Simulation summary

Formula, Functional, Remark, Shortest distance to an Ta atom at the most stable adsorption site [Å], z_ad − z_top(clean) at the lowest-energy site [Å], Bader charge at the lowest-energy site [e], Adatom spin moment magnitude (Hirshfeld) at the preferred adsorption site [Bohr magnetons]
single tungsten atom on the (100) face of tantalum, r²SCAN+rVV10, -, 2.58, 1.49, -0.91, 0.00
single molybdenum adatom on Al(111) whose surface layer is a quarter Ta, r²SCAN+rVV10, the added element's arrangement is assumed, 2.35, 1.63, -1.51, 0.00